Simulation summary

tetragonal ErCrCoSi₂ (P4/nmm, No. 129), (102)-oriented surface; r2SCAN; surface energy: 1.89 J/m2
monoclinic Cr₂WO₇ (Cm, No. 8), (110)-oriented surface; r2SCAN; surface energy: 0.09 J/m2
alpha-As₂Te₃, (401)-oriented surface; r2SCAN; surface energy: 0.08 J/m2
tetragonal Zr₃NbFe₈ (P-4m2, No. 115), (111)-oriented surface; r2SCAN+rVV10; surface energy: 2.86 J/m2
orthorhombic HfPtCu (Cmcm, No. 63), (001)-oriented surface; r2SCAN; surface energy: 1.97 J/m2
monoclinic Nb₂VSe₉ (P2₁/m, No. 11), (10-1)-oriented surface; r2SCAN+rVV10; surface energy: 0.19 J/m2
tetragonal ScNi₄Si₂ (P4₂/mnm, No. 136), (111)-oriented surface, no spin; r2SCAN; surface energy: 2.16 J/m2
monoclinic BeAlBO₄ (Pc, No. 7), (001)-oriented surface; r2SCAN; surface energy: 1.51 J/m2